(001)-oriented tetragonal CaLa4N4 surface (I4/m) by r2SCAN -> vacuum work function 2.4 eV
(111)-oriented tetragonal ScPtCu2 surface (I4/mmm) by r2SCAN -> vacuum work function 4.0 eV
(0001)-oriented hexagonal CsZnBi surface (P-6m2) by RPBE -> vacuum work function 1.3 eV
(101)-oriented orthorhombic La2Pt3GaSi4 surface (Ibam) by r2SCAN -> vacuum work function 3.9 eV
FeB-type TiSi (Pnma), (211) surface by r2SCAN -> vacuum work function 4.1 eV
Ni7Pt (Fm-3m), (110) surface by r2SCAN -> vacuum work function 4.6 eV
(11-20)-oriented hexagonal Cu2ZrSn surface (P63/mmc) by PBEsol -> vacuum work function 4.6 eV
(001)-oriented orthorhombic CeRuAl surface (Pnma) by r2SCAN -> vacuum work function 3.1 eV